Task: estimate the DFT-r2SCAN result for a neutral vacant Si site (VSi) (next to 4 Ge) in SnGe$_6$Si (No. 8) (48-atom supercell, referenced to the pure elements) (remark: doubtful: a label or description may not fit the structure that was computed).
Answer: defect formation energy 2.50 eV